First-principles data

Calculations on monoclinic C5 Ta5 Zr1 (C2/m, no. 12) with DFT (r2SCAN) yield a heat of formation of -0.74 eV atom⁻¹.
With DFT (r2SCAN), we obtain for a neutral Cu vacancy in Na4Cu2SbP (Amm2) a change in net magnetic moment per vacancy of 0.99 μB.
With hybrid DFT (HSE06), we obtain for MgCdS2 (R-3m) a calculated band gap of 2.43 eV.
With r2SCAN+rVV10, we obtain for Tl15Sr16AuBr32Cl16 (P1) a mass per unit volume of 4.87 g/cm3, a ΔE vs. competing phases of 66 meV/atom and a cohesive energy of 3.66 eV atom⁻¹.